According to DFT-LDA, trigonal CaMg2Sb2 (P-3m1) ((0001) biaxial strain, ε = +1%) has a strain-induced change in total energy of 1.403 meV/atom and a ⟨σ∥⟩ (tension positive) of 1.016 GPa.